Calculations on TiCl4 adsorbed on a full inhibitor layer of acetylacetone (enol) (bound by Hacac + NH2* → C5H7O2* + NH3; 3.4 per nm²), less one molecule per cell, on amorphous Si<sub>3</sub>N<sub>4</sub>, surface groups: 4.3 NH<sub>2</sub>/nm² + 4.3 NH/nm² (cell footprint 1.16 nm²) with optB88-vdW//r2SCAN+rVV10 (remark: not checked against measurements; one patch of a glass that a learned potential made; the slab has a lower form) yield an energy change on adsorption of the intact molecule (negative if bound) of -1.14 eV.
With HSE06 on r2SCAN geometries, we obtain for an In atom (bonded to 6 O at 2.09 to 2.45 Å) in amorphous InGaZnO4 (cooled at 270 K/ps) (defect-free, quenched sample 1) (remark: such values missed their lab check, which had only other elements; a learned potential made the glass) a ¹¹⁵In NMR quadrupolar coupling parameter C_Q of 198 MHz.
Calculations on the H<sub>2</sub>O adsorbate on Ru(10-15) precovered with acetylacetonate (acac) at an areal density of 1.8 nm⁻² (1.69 nm² cell, acac: acetylacetonate) with rev-vdW-DF2 yield a net QTAIM charge on the adsorbate of 0.07 e, a work function change upon adsorption, ΔΦ of 0.04 eV and an ω<sub>max</sub> of the adsorbate (harmonic) of 3553 1/cm.
Calculations on CHC on the (110) surface of molybdenum precovered with 14.3 oxygen atoms per nm² (1.12 nm² of surface per periodic cell) with optB88-vdW//rev-vdW-DF2 (remark: the same calculation in rev-vdW-DF2 missed its lab check on clean surfaces; the surface itself rearranges; the layer rearranges into a higher form than its reference, and a lower one may exist; the search may have missed a lower arrangement of the layer) yield a ΔE<sub>f</sub> [CH<sub>4</sub>(g)/H<sub>2</sub>(g) reference] of 5.25 eV and an E<sub>ads</sub> − E<sub>ads</sub>(clean surface), positive if weaker of 4.14 eV.
With CCSD(T)//ωB97X-D3(BJ), we obtain for the gas-phase dissociation SnH3(OMe) → SnH2(OMe) + H (remark: not checked against measurements) a bond strength (BDE, 0 K) of 3.17 eV.
With CCSD(T)//ωB97X-D3(BJ), we obtain for the gas-phase dissociative ionization e⁻ + CO2 → CO⁺ + O + 2 e⁻ (remark: not checked against measurements) a thermodynamic threshold energy at 0 K of 19.35 eV.
Calculations on the gas-phase reaction BEt3 + NH3 → BEt2(NH2) + C2H6 with ωB97M-V//PBE0-D3(BJ) (remark: not checked against measurements; the barrier from the reactants' complex may be much higher) yield a ΔH^‡ at 298 K for one step, referenced to isolated reactants of 91.3 kJ mol⁻¹, an activation Gibbs energy ΔG‡ at 298 K and 1 bar for a single step, with separated reactants as the zero of energy of 138 kJ mol⁻¹, an activation Gibbs energy ΔG‡ at 500 K and 1 bar for a single step, with separated reactants as the zero of energy of 169 kJ mol⁻¹ and an activation Gibbs energy ΔG‡ at 700 K and 1 bar for a single step, with separated reactants as the zero of energy of 199 kJ mol⁻¹.
Calculations on an In atom (neighbours O at 2.11, 2.19, 2.20, 2.22 and 2.40 Å; nearest metal In at 3.06 Å; 2.1 Å from the defect) with the most spin in its sphere at an O vacancy (charge +1; the missing O was bonded to 3 In and 1 Ga; nearest metals In at 2.1 Å, In at 2.1 Å, Ga at 2.4 Å, In at 2.6 Å and In at 3.6 Å) in amorphous In-Ga oxide (In:Ga = 3:1) with HSE06 on r2SCAN geometries (remark: not checked against measurements; a learned potential made the glass; it may ionize in a larger cell; this method's Ga and In couplings were 30 to 70% too small in two measured radicals; the isotropic part lacks core polarization; this form is never the stable one in HSE06) yield an isotropic hyperfine interaction with the indium-115 nucleus of 2432 MHz, a ¹¹⁵In hyperfine interaction along the principal axis of weakest coupling of 2369 MHz, a middle eigenvalue of the In-115 hyperfine matrix (ordered by magnitude) of 2372 MHz and a ¹¹⁵In HFCC (largest-magnitude principal component) of 2553 MHz.
Calculations on the band of the bend of GeH bonded to three Si (2 modes per cell) at the reacting site before the step Cl* + H* → HCl(g) (at neighbouring atoms of two dimers in one row (Ge-Cl and Ge-H)) on otherwise adsorbate-free Si(001)(2×1) (cell covering 2.4 square nanometres) with rev-vdW-DF2 (remark: not checked against measurements) yield an infrared band strength per cell for out-of-plane polarisation of 0.0 km/mol.
With ωB97M-V//r2SCAN+rVV10, we obtain for the reaction O-H* + Ru(EtCp)(dmpd) → O-Ru(EtCp)* + Hdmpd (first ligand exchange; dmpd = 2,4-dimethylpentadienyl) on hydroxylated (-111) surface of monoclinic HfO<sub>2</sub>, bearing 2.3 terminal and 2.3 bridging OH groups per square nanometre (cell cross-section 1.31 nm² parallel to the surface) (remark: r2SCAN+rVV10 missed its lab check on barriers; the saddle may be that of another motion) an activation barrier relative to the adsorbed state of 1.41 eV, a saddle-point energy relative to the separated reactants of 0.23 eV, an E<sub>a</sub>,rev (from adsorbed products) of 0.63 eV and an effective energy barrier including the desorption step (largest climb from any state to any later state) of 2.39 eV.
With r2SCAN+rVV10//rev-vdW-DF2, we obtain for the reaction Rh(Me-amd)(CO)* → Rh(CO)* + Me-amd* on Al/Rh-terminated RhAl(110) (Me-amd: N,N'-dimethylacetamidinate) (remark: the same calculation in rev-vdW-DF2 missed its lab check; the top lies below the separated reactants or products) an activation energy from the adsorbed reactant of 0.30 eV.
With r2SCAN+rVV10, we obtain for Sc-doped wurtzite GaN with Sc on 16.7% of cation sites (fully relaxed Ga<sub>40</sub>Sc<sub>8</sub>N<sub>48</sub> supercell, one special quasi-random structure) an effective CN of Ga of 4.0, an average bond length of Ga of 1.952 Å, an effective CN of Sc of 4.0, an average bond length of Sc of 2.069 Å, an effective CN of N of 3.9 and an average bond length of N of 1.966 Å.
With PBE0-D3(BJ)/SMD//B3LYP-D4 with 12 explicit outer waters, we obtain for the aqueous half-reaction [VOCl(OH)(H2O)2] + e⁻ ⇌ [VCl(OH)3(H2O)]⁻ (remark: the method's mean absolute error on like measurements is 0.19 V) a standard reduction potential vs. SHE of 0.02 V.
Calculations on a nearest-neighbor S<sub>Si</sub>–Va<sub>Si</sub> pair in 4H-SiC in P6<sub>3</sub>mc (in the lowest-lying minimum on its diffusion path) with HSE (remark: a rival form or path lies close; not checked against measurements) yield a lowest principal value of the force dipole tensor at defect charge q = -2, Fermi level at the top of the valence band (positive when it dilates the crystal) of -8.5 eV, a second-largest principal value of the elastic dipole tensor P<sub>ij</sub> at q = -2 with the Fermi level at the valence band edge (positive sign for expansion) of -1.4 eV and a largest principal value of the elastic dipole tensor in charge state -2 with the Fermi level at the VBM (positive for lattice expansion) of 4.5 eV.
Calculations on the reaction HfI4 → HfI3* + I* at a full inhibitor layer of butylphosphonic acid (bound by BuPO3H2 → PC4H10O3* + ½ H2; 5.4 per nm²) on clean tungsten (110) surface (cell footprint 1.48 nm²) with r2SCAN+rVV10 (remark: not checked against measurements; from a constrained structure, not a true saddle) yield an E<sub>TS</sub> − E(separated reactants) of 7.39 eV, an activation energy from the adsorbed state of 8.01 eV and a ΔE‡ shift of the TS level by the inhibitor (inhibited − uninhibited, best site on each) of 12.59 eV.
With r²SCAN, we obtain for Nb,N-codoped monoclinic HfO<sub>2</sub> (P21/c) with Nb on 12.5% of cation sites and N on 6.25% of anion sites (fully relaxed Hf<sub>28</sub>Nb<sub>4</sub>O<sub>60</sub>N<sub>4</sub> supercell, one special quasi-random structure) (remark: not checked against measurements) a theoretical band gap (counting any defect levels) of 3.16 eV.
With RPBE on rescaled rev-vdW-DF2 geometries, we obtain for Br substituting for one Al atom in the top layer of Al/Sc-terminated Al<sub>3</sub>Sc(111) (Br shifts off the site during geometry optimization) (remark: the same calculation in rev-vdW-DF2 missed its lab check on pure metals; metastable, as the impurity lies lower away from the site) a substitutional formation energy E<sub>f</sub> (μ_Br from gaseous HBr minus 1/2 H<sub>2</sub>, μ_Al from bulk solid Al) of -0.24 eV and a solute segregation energy (zero at the corresponding site 4.9 Å deep, negative where this site is more stable) of -2.44 eV.
Calculations on an O atom (neighbours Zn at 1.94 Å (which has 4 O), Ga at 1.98 Å (4 O), In at 2.24 Å (5 O), In at 2.32 Å (6 O); 2.32 Å from the defect) at an O vacancy (charge +2; the missing O was bonded to 2 Ga and 1 Zn; nearest metals Ga at 2.1 Å, Zn at 2.4 Å, Zn at 3.1 Å, Ga at 3.2 Å and Zn at 3.5 Å) in amorphous oxide with a metal composition of In:Ga:Zn = 1:1:2 with r²SCAN (remark: such values missed their lab check; a learned potential made the glass; the sign means little, as η is near 1) yield a ¹⁷O C_Q of 2.68 MHz and an EFG asymmetry parameter η of 0.87.
With r2SCAN molecular dynamics, we obtain for the recoil ejection of OH from the surface of hydroxylated monoclinic ZrO2(-111), with 4.5 bridging OH per nm² (6.595 eV center-of-mass recoil of OH along the outward normal, with its O atom 0.39 Å below the highest atom and 2 O-Zr bonds to the substrate, cell area 1.33 nm², T = 0 K, one trajectory) (remark: the fragment may still share charge with the slab where its flight was stopped) a ΔPE at 6.37 fs of 0.89 eV, a ΔPE at 13.41 fs of 2.19 eV, a ΔPE at 20.04 fs of 3.02 eV, a ΔPE at 28.89 fs of 3.76 eV, a ΔPE at 39.39 fs of 4.23 eV and a ΔPE at 49.89 fs of 4.47 eV.
With ωB97M-V//r2SCAN+rVV10, we obtain for 1,3-dimethylimidazol-2-ylidene adsorbed on dried amorphous SiO2, with strained, exposed Si and 1.4 free OH per nm² (0.69 intact molecules per nm²) (remark: the same calculation in r2SCAN+rVV10 missed its lab check; one small patch, and a learned potential made the glass; the surface is metastable, as it has a lower form) an adsorbate binding energy E<sub>b</sub> (more negative = stronger binding) of -2.81 eV.
Calculations on hydrogen interstitial (H_i) in amorphous In<sub>2</sub>O<sub>3</sub> (avg. over sites) with r²SCAN (remark: a learned potential made the glass; probably too shallow; leaves out levels buried in the valence band, so may be too shallow) yield an occupied KS level of H measured from the conduction-band minimum, q = -1 of -0.78 eV.
Calculations on gaseous ZrCl4(C2H4) (name: tetrachloro(ethylene)zirconium) with ωB97X-D3(BJ) yield a largest Cl–Zr–Cl bond angle of 118 °.
Calculations on the reaction B-N + HF → B-F + H-N of one molecule with one B-N bond in amorphous sp²-BN (3-bond average, typical sites) with r2SCAN+rVV10 (remark: this method missed its lab check on reaction energies; the glass is a bond-switching model; many such bonds gave no path; at some sites the attacked bond doesn't fully break) yield an energy of reaction from the separated gas molecule and glass, negative when energetically favored of -0.77 eV.
Calculations on an O atom (bonded to 1 In and 2 Ga; 2.75 Å from the defect) at an O vacancy holding two H (charge 0; as two H on metals; the missing O was bonded to 1 In, 2 Ga and 1 Zn; nearest metals Ga at 1.8 Å, Ga at 2.1 Å, In at 2.1 Å, Zn at 2.6 Å and Zn at 3.6 Å) in amorphous In-Ga-Zn oxide (In:Ga:Zn = 1:2:1) with HSE06 on r2SCAN geometries (remark: such values missed their lab check; a learned potential made the glass) yield a ¹⁷O C_Q of 6.49 MHz.